Computed values

Compound, Symmetry, System, Theory, Remark, Result
monoclinic Mg2Fe2Ge2N, No. 12, "biaxially strained by +1.5% in the (010) plane, cell otherwise fixed", r²SCAN, doubtful, strain energy per atom 4.730 meV/atom
rhombohedral Zn2SbTi3O8, No. 166, "biaxially strained by +2% in the (10-10) plane, cell otherwise fixed", r²SCAN, -, N(E) within ~0.4 eV of EF 0.384 states/eV per atom; strain energy per atom 9.795 meV/atom; mean in-plane stress (negative in compression) 5.957 GPa
tetragonal LaCo2Ge2, No. 139, -, r²SCAN, -, volume 17.0 Å³/atom
monoclinic NiVO4, No. 13, uniaxial strain ∥ [010]: -0.75%, PBEsol, -, N(E) within ~0.4 eV of EF 0.439 states/eV per atom; spin polarisation near the Fermi level 33.43 %; highest spin moment of any atom 0.588 μ_B; strain energy per atom 0.403 meV/atom; uniaxial normal stress (compression negative) -1.782 GPa
orthorhombic RbScGaF7, No. 71, -, evGW0@r2SCAN, -, computed band gap 10.04 eV
tetragonal MgIn2SnN4, No. 121, -, M06-SX, -, computed Eg (direct) 1.628 eV
triclinic Ag3AuHg2O8, No. 2, uniaxial strain ∥ [100]: -2%, HSE06, -, cell parameter a 5.863 Å; b lattice parameter 6.049 Å; unit-cell parameter c 6.561 Å; D_calc 9.689 g/cm^3; mean NN distance 2.042 Å; minimum first-shell distance around Hg 2.411 Å
tetragonal CuCo2Ni, No. 119, -, r²SCAN, -, volume 10.9 Å³/atom